## full-Heusler Co₂ZrGa (Fm3̄m), Al dopant on a Ga site, 1 in every 8 substituted
r²SCAN results
lattice constant a: 6.028 Å
mean distance from the doped site to its 8 nearest neighbours: 2.595 Å
change in volume per atom: 0.120 %

## C14 Laves phase TiFe₂, Mn dopant on a Ti site, 8.33% Mn doping
GGA-PBE results
remark: doubtful
density of states within about 0.4 eV of the Fermi level: 1.106 states/eV per atom
spin polarisation near the Fermi level: -5.32 %
net spin moment of the cell: 35.68 μB
largest spin moment on one atom: 3.265 μB

## clinopyroxene MgGeO₃ (C2/c), (001) face, 10.3 Å thick film
GGA-PBE results
electron affinity: 4.54 eV

## AgCoAl (I4mm), (110) face, 10.2 Å thick film
GGA-PBEsol results
density of states within about 0.2 eV of the Fermi level: 0.734 states/eV per atom

## Ta₂GaAl (Pmmm), (110) face, 4.6 Å thick film
GGA-PBE results
remark: doubtful: it includes the strain energy of another functional's geometry
surface energy: 1.68 J/m²

## Mg₂AlN₂I (I4̄m2), Ga dopant on a Mg site (4-fold site), 1 in every 10 substituted
DFT-LDA results
remark: doubtful: it includes the strain energy of another functional's geometry
substitution energy: 2.23 eV

## MnP-type WP, (100) face, 11.4 Å thick film
r²SCAN results
work function: 5.00 eV

## Ti2GeSi3 (C222), Ga substituting for Si (site 1 of 3), 5.56% Ga
r²SCAN results
density of states within about 0.4 eV of the Fermi level: 0.372 states/eV per atom

## Mg₆SiSnGe (Imm2)
GGA-PBE results
bulk modulus: 48 GPa

## Tl₂Te₅ (I4/m)
GGA-PBEsol results
shear modulus (Hill average): 10.82 GPa
Young's modulus (Hill average): 27.39 GPa
elastic constant C11: 39.78 GPa
elastic constant C12: 6.34 GPa
elastic constant C13: 9.58 GPa
elastic constant C33: 45.25 GPa

## PdNiGe₂ (P2₁/m), (010) face, 7.0 Å thick film
rev-vdW-DF2 results
remark: doubtful: it includes the strain energy of another functional's geometry
surface energy: 1.51 J/m²

## D019 Ti₃In
GGA-PBEsol results
lattice constant a: 5.829 Å
lattice constant c: 4.728 Å
density: 6.168 g/cm³
mean distance to the nearest neighbour: 2.892 Å
shortest distance between two atoms: 2.885 Å
measured: a = 5.89 Å (D0_19 (Ni3Sn type), 298 K, X-ray diffraction)

## Cd₃ZnS₄ (P3m1), Sb dopant on a Zn site, ε_biaxial = -2.4%, strain plane (0001) in the ordered-cell basis, doping level 1/4
GGA-PBE results
remark: doubtful: it includes the strain energy of another functional's geometry
substitution energy: 3.28 eV

## Ta2Nb2C3N (P3m1)
GGA-PBEsol results
formation energy: -0.76 eV per atom

## tetragonal ZrO₂, (101) face, 14.7 Å thick film
r²SCAN+D3(BJ) results
surface energy: 1.49 J/m²
measured: ZrO2 (tetragonal, P42/nmc): mean surface energy 0.9 J/m² (powder, nanostructure, surface enthalpy, nanocrystalline, area from XRD crystallite size, oxide melt solution calorimetry)

## Zr₃S₂Se₄ (P3̄m1)
r²SCAN+D3(BJ) results
computed widest gap near the Fermi level: 0.637 eV
computed gap between filled and empty levels: 0.637 eV